Computed values

* Pd1 Se6 V2 in No. 12: r²SCAN+rVV10 average atomic basin volume of palladium from Bader analysis 17.9 Å3, average atomic basin volume of vanadium from Bader analysis 9.3 Å3, average atomic basin volume of selenium from Bader analysis 24.3 Å3
* antimony in No. 141: r²SCAN+rVV10 average atomic basin volume of antimony from Bader analysis 28.6 Å3
* Ac1 Te6 Tl3 Y2 in No. 12: r²SCAN+rVV10 average atomic basin volume of thallium from Bader analysis 32.6 Å3, average atomic basin volume of yttrium from Bader analysis 16.9 Å3, average atomic basin volume of actinium from Bader analysis 27.1 Å3, average atomic basin volume of tellurium from Bader analysis 45.5 Å3
* Sr2CuO2Se in P4/mmm: r2SCAN average atomic basin volume of strontium from Bader analysis 17.2 Å3, average atomic basin volume of copper from Bader analysis 11.0 Å3, average atomic basin volume of oxygen from Bader analysis 12.6 Å3, average atomic basin volume of selenium from Bader analysis 35.9 Å3
* Pd1 Y6 Zn5 in No. 71: r2SCAN average atomic basin volume of yttrium from Bader analysis 17.2 Å3, average atomic basin volume of palladium from Bader analysis 30.8 Å3, average atomic basin volume of zinc from Bader analysis 26.9 Å3
* Ag1 Y1 Zn2 in No. 225: r2SCAN average atomic basin volume of yttrium from Bader analysis 15.4 Å3, average atomic basin volume of silver from Bader analysis 21.6 Å3, average atomic basin volume of zinc from Bader analysis 18.1 Å3
* Mg4 Mn1 S5 in No. 12: r2SCAN average atomic basin volume of magnesium from Bader analysis 5.6 Å3, average atomic basin volume of manganese from Bader analysis 11.4 Å3, average atomic basin volume of sulfur from Bader analysis 28.4 Å3
* Ag1 Pd3 Sr4 in No. 25: r2SCAN average atomic basin volume of strontium from Bader analysis 21.4 Å3, average atomic basin volume of palladium from Bader analysis 35.0 Å3, average atomic basin volume of silver from Bader analysis 34.8 Å3